InGaZnO4 in the amorphous phase, H atom (neighbours Zn at 1.72 Å (which has 3 O), Zn at 1.82 Å (4 O); nearest O at 2.49 and 2.65 Å) at interstitial H (charge -1; as H on metal; nearest metals Zn at 1.7 Å, Zn at 1.8 Å, Ga at 3.0 Å, Ga at 3.0 Å and Zn at 3.2 Å) by HSE06 on r2SCAN geometries (remark: such values missed their lab check, which had only other elements; a learned potential made the glass; usually not the lowest form at this charge) => nuclear quadrupole coupling constant C_Q of ²H -0.033 MHz, ηQ 0.86